Calculated properties

Task: estimate the ωB97M-V//r²SCAN+rVV10 result for the etch step (*O)3Si(OH) + HF(g) + NH3(g) → (*O)3SiF + H2O(g) + NH3(g) (HF replacing OH, with NH3 as the proton's relay) on amorphous SiO2 (4.1 OH/nm²) (four-coordinate silicon site, initial bond distances to oxygen 1.60, 1.63, 1.64 and 1.64 Å, 1.45 nm² cell) (remark: not checked against measurements; a proton is already shared or passed in the adsorbed state; one patch of a glass that a learned potential made; one site of one small amorphous model; the surface is metastable, as it has a lower form).
Answer: co-adsorption energy of both molecules before reaction (negative if bound) -1.62 eV